Computed values

monoclinic SrMg3SnN4 (space group Cm, no. 8) / HSE06 (remark: without LO-TO splitting) / top optical phonon: 729 cm-1
tetragonal CoAu3 (space group P4/mmm, no. 123) / MACE-MPA-0 (machine-learned potential) (remark: not the ground state; without LO-TO splitting) / top optical phonon: 182 cm-1
tetragonal Si5C3Ge2 (space group I-4m2, no. 119), (001) in-plane biaxial strain of +0.8% / PET-OMAD-S (machine-learned potential) (remark: without LO-TO splitting) / top optical phonon: 713 cm-1
rhombohedral Ta2B (space group R3m, no. 160) / PBEsol (remark: without LO-TO splitting) / top optical phonon: 903 cm-1